| crystal | case | method | remark | log10 of the net rate per site in s⁻¹, ignoring competing reactions (250 °C) | log10 of the net rate per site in s⁻¹, ignoring competing reactions (400 °C) | log10 of the net rate per site in s⁻¹, ignoring competing reactions (550 °C) |
|---|---|---|---|---|---|---|
| amorphous SiO₂ surface with an OH density of 4.1 nm⁻² | reaction [CHO2]* + MoO2Cl2 → Cl* + [CHO2]MoO2Cl at a full inhibitor layer of HCOOH (bound by HCOOH + OH* → CHO2* + H2O; 4.1 per nm²), in-plane cell area 1.45 nm², pressure of the gas 10 Pa | transition-state theory on HSE06-D3(BJ)//r²SCAN+rVV10 | not checked against measurements; an unconfirmed saddle; one patch of a glass that a learned potential made; the slab has a lower form; with estimated vibrations | -10.9 | -8.5 | -7.0 |